Computed values

With r2SCAN+U, scaled to measurement, we obtain for monoclinic Mg₂TeO₅ (space group C2/c, No. 15) (remark: relaxed in a mixed state, so perhaps too high) an energy of Mn²⁺'s emission from r2SCAN+U of 1.67 eV.
With r2SCAN+rVV10, we obtain for monoclinic tetraphosphorus hexasulfide (space group P2₁/m, No. 11) a magnetic moment of 0.0 μB per atom.
Calculations on F_{O} in monoclinic palladium nitrate (space group P2₁/c, No. 14) with the study of a defect in HSE06 (with r2SCAN+rVV10's lattice and size correction) yield a defect's acceptor level by HSE06, above the valence-band top of 1.98 eV, a defect's deepest level by HSE06, from the nearer band edge of 1.61 eV and a dopant donor level below the conduction-band bottom, by HSE06 of 3.35 eV.
Calculations on CdGa2SnAs4 (space group I-42m) with HSE06 yield a calculated least direct gap of 0.63 eV and a calculated band gap with spin-orbit coupling of 0.51 eV.